amorphous Al2O3 with 7.2 OH per nm², surface Al atom (bonded to 5 O; 1.9 Å below the adsorbate-free surface's top heavy atom) beside intact adsorbed AlMe2(OiPr), coverage 0.90 per nm² | r2SCAN ΔSCF on r2SCAN+rVV10 geometries (remark: its lab check passed, but had no case like this; one small patch, and a learned potential made the glass; the surface is metastable, as it has a lower form; a bond of the surface opens) | Al 2p3/2 BE shift from the substrate signal 0.65 eV | initial-state component of the Al 2p3/2 binding energy shift with respect to the substrate line 0.37 eV | core-hole screening contribution to the Al 2p3/2 BE shift relative to the substrate signal 0.28 eV